ferroelectric Pca2_1 Hf₀.₅Zr₀.₅O₂(001) film sandwiched between Ti-terminated TiN(111) electrodes under short-circuit conditions, 8 cation planes thick, ordered alloy, rock-salt TiN strained to fit the film, abrupt single-domain model, polarization counted from cubic fluorite, with Ta in place of the metal of the electrode's first plane at its top interface, polarized toward the top interface, at the interface that the polarization points away from
functional: r2SCAN+rVV10
remark: not checked against measurements
area-normalised count of contacts from film oxygen to electrode titanium: 22.7 per nm²
closest O(film)···Ti(electrode) contact: 2.07 angstrom
average O(film)–Ti(electrode) contact distance: 2.15 angstrom
area-normalised count of contacts from film zirconium to electrode titanium: 13.9 per nm²
closest Zr(film)···Ti(electrode) contact: 2.92 angstrom
average Zr(film)–Ti(electrode) contact distance: 3.48 angstrom